Computed values

According to rev-vdW-DF2//r2SCAN+rVV10, the ligand transfer F* + HCOOH → HCOO* + HF, which hands HCOO to a top Si atom (originally bonded to 3 O and 1 F) on amorphous SiO2 surface with an F coverage of 4.1 nm⁻² (A = 1.45 nm² per surface cell) (remark: not checked against measurements; one patch of a glass that a learned potential made; the surface is metastable, as it has a lower form) has an E_ads before reaction (negative = bound) of -0.47 eV, a ΔEr from isolated reactants to desorbed products of 0.55 eV, an energy change from the separated reactants to the products as adsorbed, desorption not included of 0.09 eV and an energy to desorb the gaseous product of 0.46 eV.